HISS gives ordered Sn0.5Si0.5Pb in R3m (remark: doubtful: the cell and its end members may not have kept one structure) an energy of mixing from SnSi3 and SnPb3 in the R3m structure of 164.5 meV/atom.